Relaxed structures from a DFT study of these cases:
- bulk wurtzite Zn0.67Mg0.33O; ordered alloy with zigzag chains of the rarer cation, stress-free
- bulk rock-salt TaC; stress-free
- a shorted capacitor of wurtzite Zn0.67Mg0.33O (0001) between Ta-ended TaC(111) electrodes; 8 cation planes thick, ordered alloy with zigzag chains of the rarer cation, rock-salt TaC strained to fit the film, single domain

They can include metastable forms, forms that only their symmetry keeps from distorting, and reference structures, such as a clean host or a free molecule. Many lattices were held, and may come from another functional. Learned potentials proposed many of the starting structures, and made any amorphous part.

A periodic stack of film and electrode (9 C, 8 Mg, 24 O, 12 Ta and 16 Zn atoms), relaxed in r2SCAN+rVV10 with its third lattice vector free:
69
Lattice="5.6074 0 0 -2.8037 4.8578 0 -1.7001 0.244 30.3117" pbc="T T T"
Mg 5.579 0.03 0.185
O 2.743 1.598 1.924
O 0.004 3.183 1.923
O -2.825 4.816 2.093
Mg -0.911 4.804 2.546
Zn -1.004 1.623 2.555
Zn 1.826 3.172 2.637
O -0.963 1.598 4.544
O -0.948 4.828 4.529
O 1.847 3.212 4.602
Mg -2.818 4.843 5.136
Zn 2.785 1.582 5.17
Zn -0.034 3.209 5.172
O -2.797 4.848 7.116
O 2.796 1.596 7.153
O -0.015 3.23 7.154
Zn -0.937 1.599 7.747
Zn 1.866 3.23 7.728
Mg -0.943 4.845 7.75
O -0.943 1.613 9.735
O 1.862 3.253 9.723
O -0.962 4.861 9.715
Zn 2.785 1.62 10.316
Zn -0.014 3.247 10.317
Mg -2.815 4.861 10.343
O 2.787 1.618 12.305
O -0.015 3.274 12.306
O -2.785 4.874 12.308
Zn -0.94 1.639 12.874
Zn 1.865 3.254 12.877
Mg -0.937 4.876 12.954
O -0.948 1.63 14.856
O 1.858 3.269 14.857
O -0.967 4.88 14.946
Zn 2.805 1.674 15.471
Zn 0.001 3.225 15.467
Mg -2.859 4.879 15.501
O 0.028 3.227 17.447
O 2.832 1.674 17.454
O -2.826 4.88 17.469
Mg -0.916 4.879 17.867
Zn -0.927 1.648 18.234
Zn 1.873 3.256 18.236
Ta 2.812 1.63 20.376
Ta 0.005 3.254 20.382
Ta -2.791 4.874 20.368
C 0.938 1.644 21.526
C -1.865 3.249 21.523
C 0.958 4.877 21.528
Ta -0.919 1.632 22.786
Ta 1.886 3.256 22.769
Ta -0.919 4.873 22.769
C 2.809 1.64 24.061
C 0.001 3.247 24.06
C -2.782 4.876 24.062
Ta 0.955 1.629 25.362
Ta -1.875 3.26 25.365
Ta 0.953 4.879 25.395
C -0.948 1.59 26.611
C 1.889 3.285 26.61
C -0.907 4.907 26.617
Ta -0.006 3.243 27.737
Ta 2.792 1.676 27.861
Ta -2.751 4.867 27.877
O 0.925 4.843 28.627
O 2.766 1.853 29.901
O -2.591 4.946 29.92
Zn 0.805 2.025 30.223
Zn -1.459 3.315 30.221
